TaNbO5 (P2/m), +2.25% biaxial strain in the (001) plane, other dimensions held; HSE06@PBE; computed band gap 4.27 eV
rhombohedral Ru2BiScO6 (R3, No. 146); DFT (PBE) (remark: doubtful); computed band gap 0.00 eV
B2 GaCo (Pm-3m, No. 221), [111] axis strained uniaxially by +1.6%; DFT (PBE); computed band gap 0.00 eV
trigonal CoLuTeSe (P3m1, No. 156), at the lattice parameters of ScCoTeSe; DFT (PBE); computed band gap 0.00 eV
GaAlS3 (Cm); HSE06@PBE; computed band gap 2.28 eV
4H-ZnS, (0001) plane strained biaxially by -4.5%, remaining dimensions unchanged; WC; computed band gap 2.11 eV; vs experiment: unstrained ZnS (4H, P63mc): band gap = 3.85 eV
In4NPAs2 (Cm), +2% biaxial strain in the (001) plane; DFT (PBEsol); computed band gap 0.00 eV
cubic NbKO3 (Pm-3m, No. 221), +2.4% strain along [111], no Poisson relaxation; DFT (PBEsol); computed band gap 1.43 eV